Calculated properties

formula  space group  method  remark  ΔH_mix relative to NaAuBaSe2 (P2/c) and NaAuBaTe2 (P2/c) [meV atom⁻¹]
monoclinic NaAuBaTeSe  P2, #3  r2SCAN+rVV10  doubtful: it includes the strain energy of another functional's geometry  7.272